Simulation summary

Hf5Rh4Cu (space group #123)
functional: vdW-DF3-opt2
computed bandgap: 0.00 eV

Ga3AlP2As2 (space group Pm), neutral Ga vacancy (site 1 of 3), 32-atom cell, from the pure elements
functional: r2SCAN+D4
ΔE_f: 4.64 eV

In2Se (space group P21/m)
functional: DFT-r2SCAN
mean atomic volume: 26.8 Å3/atom

TaRu2RhAl2 (space group #99), neutral antisite rhodium on the aluminum sublattice (Rh_{Al}) (next to 5 Al, 4 Rh, 4 Ru and 1 Ta), 48-atom cell, μ_i = μ_i(pure element)
functional: DFT-PBEsol
remark: doubtful
ΔE_f: 2.22 eV

Al4P3As (space group #38), neutral antisite phosphorus on the aluminum sublattice (P_{Al}) (site 1 of 5), 32-atom cell, μ_i = μ_i(pure element)
functional: OFR2
ΔE_f: 3.13 eV

ScZrGe (space group P4/nmm), (001) surface, 22.5 Å film
functional: PET-OMAD-S (machine-learned potential)
surface energy per unit area: 0.95 J m⁻²

Mg5ZnGa2 (space group #194), indium dopant on a zinc site (In_{Zn}), site fraction 1/6
functional: WC
remark: doubtful
DOS within ~0.4 eV of E_F: 0.275 states/eV per atom

Bi2S2Se (space group R-3m)
functional: r2SCAN+D4
mean atomic volume: 27.3 Å3/atom